Computed values

Task: estimate the r²SCAN result for a film of HfB$_2$ on Si (110).
Answer: γ$_{int}$ 1.73 J/m²

Task: estimate the r²SCAN result for hydrogen on an interstitial interface site of a TiN(111) film on GaN(10$\bar{1}$0) (3.03 × 10¹⁴ atoms per square centimeter) (remark: a lone dopant may differ; an idealized interface; this method failed its lab check on Si and Ge).
Answer: change in n-type Schottky barrier height (doped − undoped) -0.10 eV

Task: estimate the HSE result for F-43m AlAs(110) on I-42d CdSnP2(110), fit 4 (remark: this method missed its lab check).
Answer: valence-band offset (AlAs minus CdSnP$_2$) -0.27 eV and conduction-band offset (AlAs minus CdSnP$_2$) 0.50 eV

Q: What does HSE06 with spin–orbit coupling give for the In$_{0.6875}$Al$_{0.3125}$As$_{0.5625}$Sb$_{0.4375}$–In$_{0.4375}$Al$_{0.5625}$As$_{0.5625}$Sb$_{0.4375}$ heterointerface on a (001) InAs substrate?
A: The conduction-band offset (In$_{0.4375}$Al$_{0.5625}$As$_{0.5625}$Sb$_{0.4375}$ minus In$_{0.6875}$Al$_{0.3125}$As$_{0.5625}$Sb$_{0.4375}$) is 0.298 eV, the valence-band offset (In$_{0.6875}$Al$_{0.3125}$As$_{0.5625}$Sb$_{0.4375}$ minus In$_{0.4375}$Al$_{0.5625}$As$_{0.5625}$Sb$_{0.4375}$) is 0.177 eV, the calculated band gap E$_g$ of In$_{0.6875}$Al$_{0.3125}$As$_{0.5625}$Sb$_{0.4375}$ is 0.643 eV and the calculated band gap E$_g$ of In$_{0.4375}$Al$_{0.5625}$As$_{0.5625}$Sb$_{0.4375}$ is 1.119 eV.